First-principles data

When hexagonal VN (#187) (constrained to the NbN lattice) is calculated with DFT-PBE, the lowest q = 0 optical phonon frequency ν$_{opt}$ (minus sign if imaginary) is 153.9 cm-1.
We ran MACE-MPA-0 (machine-learned potential) on PdGeO2 (R-3m) (+1.2% biaxial strain in the (0001) plane) and found that its total energy per atom referenced to zero strain is 1.661 meV per atom and its ⟨σ$_{∥}$⟩ (tension positive) is 1.779 GPa.
We ran GFN1-xTB (tight binding) on SnSi2Ge3 (P3m1) (+2.4% uniaxial strain along [1-100], other dimensions held) and found that its total energy per atom referenced to zero strain is 4.774 meV per atom and its σ$_{uniaxial}$ (tensile > 0) is 2.505 GPa.
When monoclinic MoPtSe$_{4}$ (#12) is calculated with rev-vdW-DF2, the electronic density of states near the Fermi level (within about 0.2 eV) is 0.544 states/eV per atom.
We ran PBE+U on orthorhombic Eu$_{3}$WC$_{7}$ (#63) and found that its cell volume per atom is 15 Å^3/atom.
We ran HSE03 on monoclinic Ga$_{8}$P$_{7}$Sb (#8) and found that its theoretical E$_{g}$ is 1.1 eV.
When hexagonal Ag$_{2}$CuAl (#187) (under 4 GPa) is calculated with EAM (force field), the cell volume per atom is 15 Å^3/atom.
We ran DFT (LDA) on NiO2 (R-3m) (+1.2% biaxial strain in the (0001) plane) and found that its electron effective mass m* is 0.94 m₀.
We ran DFT-HSE06 on a sheet of GeBiSbSe$_{4}$ (-1.2% in-plane biaxial strain) (remark: doubtful) and found that its conduction band minimum below the vacuum level is 5.3 eV.
When LiMg2Pt (Fm-3m) (+0.5% biaxial strain in the (001) plane) is calculated with DFT-PBE, the lowest q = 0 optical phonon frequency ν$_{opt}$ (minus sign if imaginary) is 151.8 cm-1.
We ran DFT-PBE on monoclinic HfSnO$_{4}$ (#13) and found that its average nearest-neighbor distance at the 6-coordinate Sn site is 2.093 Å.
When In2GaP3 (Imm2) is calculated with MACE-MPA-0 (machine-learned potential), the E$_{f}$ is -0.3 eV/atom.
When LaPb3 (Pm-3m) is calculated with CHGNet 0.3.0 (machine-learned potential), the shear modulus (VRH average) is 10.88 GPa, the modulus of elasticity (Hill average) is 30.18 GPa, the single-crystal elastic constant C11 is 53.48 GPa, the single-crystal elastic constant C12 is 40.29 GPa, the single-crystal elastic constant C44 is 15.21 GPa and the Poisson's ratio from the Hill-averaged bulk and shear moduli is 0.387.
When elpasolite-type Cs$_{2}$AgInF$_{6}$ is calculated with GLLB-SC, the electron effective mass m* is 0.50 m₀.
When cubic Fe$_{15}$Co (#221) ([001] axis strained uniaxially by +2%) is calculated with DFT-PBEsol, the magnetization M is 2.2 μB per atom.
When monoclinic Ta$_{5}$Nb (#10) ([001] axis strained uniaxially by -2.4%) is calculated with DFT-PBEsol, the distance from tantalum to the furthest atom in its first coordination sphere is 3.314 Å and the average strain perpendicular to the loading direction is 0.895 %.
We ran PBE+D3(BJ) on monoclinic W$_{2}$Mo$_{2}$SSe$_{7}$ (#8) (biaxially strained by -0.75% in the (100) plane) and found that its cell volume per atom is 19 Å^3/atom.
When a sheet of As2Te3 (-1.5% uniaxial strain along a shortest lattice vector) is calculated with DFT-PBEsol, the ionization potential (IP) is 4.7 eV.
We ran DFT-PBE on SrPbFe4O6 (Cmmm) and found that its magnetization M is 1.0 μB per atom.
We ran DFT-PBEsol on orthorhombic FeCoB$_{2}$ (#31) ((010)-plane biaxial strain: +1.5%, cell clamped out of plane) and found that its magnetization M is 0.3 μB per atom.
When tetragonal Zn$_{2}$SSe (#115) is calculated with HSE06@PBE, the theoretical E$_{g}$ is 2.7 eV.
When BiSb3SeTe5 (Cm) is calculated with SevenNet-0+D3(BJ) (machine-learned potential), the cell volume per atom is 31 Å^3/atom.
We ran HSE06@PBE on alpha-quartz SiO2 (P3121) and found that its theoretical E$_{g}$ is 7.7 eV. As measured, it has a band gap of 9.0 eV (quartz, approximate).
When tetragonal CsTi$_{2}$P$_{2}$ (#139) is calculated with PET-OMat-S (machine-learned potential), the lowest q = 0 optical phonon frequency ν$_{opt}$ (minus sign if imaginary) is 39.49 cm-1.
When cubic PtAu$_{7}$ (#225) is calculated with DFT-r2SCAN, the cell volume per atom is 17 Å^3/atom.
We ran DFT-r2SCAN on Ti2Ru4PtAl3 (R3m) (+3% uniaxial strain along [0001]) and found that its unit cell dimension a is 4.249 Å, its c is 26.99 Å, its crystallographic density D$_{x}$ is 9.164 g cm⁻³, its nearest-neighbor distance averaged over all atoms is 2.591 Å, its shortest center-to-vertex distance in the Ru coordination polyhedron is 2.576 Å and its distance from ruthenium to the furthest atom in its first coordination sphere is 3.061 Å.
When orthorhombic Al$_{2}$In$_{2}$BiAs$_{2}$Sb (#25) ([010] axis strained uniaxially by -3%) is calculated with DFT (LDA), the cell volume per atom is 28 Å^3/atom.
When HfTaNi6 (P-6m2) (+2% biaxial strain in the (11-20) plane, other dimensions held) is calculated with DFT-PBEsol, the nearest-neighbor distance averaged over all atoms is 2.507 Å, the shortest center-to-vertex distance in the Ta coordination polyhedron is 2.566 Å and the distance from tantalum to the furthest atom in its first coordination sphere is 2.657 Å.
When trigonal Hf$_{2}$ZrC$_{3}$ (#164) is calculated with PET-MAD-S 1.6 (machine-learned potential), the E$_{f}$ is -1.1 eV/atom.
We ran DFT-PBEsol on SnGe (F-43m) and found that its shear modulus (VRH average) is 30.74 GPa, its modulus of elasticity (Hill average) is 77.13 GPa, its single-crystal elastic constant C11 is 81.81 GPa, its single-crystal elastic constant C12 is 37.69 GPa and its single-crystal elastic constant C44 is 38.38 GPa.
We ran DFT-PBEsol on orthorhombic TaTi$_{3}$Si$_{4}$ (#47) ([100] axis strained uniaxially by +3%) and found that its distance from silicon to the furthest atom in its first coordination sphere is 2.863 Å and its average strain perpendicular to the loading direction is -1.041 %.
When monoclinic SnGeSSe (#6) is calculated with GLLB-SC, the electron effective mass m* is 0.47 m₀.